Computed values

With r2SCAN meta-GGA, we obtain for YCuO3 [P6_3cm, hexagonal] an E_f of -2.24 eV per atom.
With r2SCAN meta-GGA, we obtain for Ti5B8C [R-3m] an E_f of -1.09 eV per atom.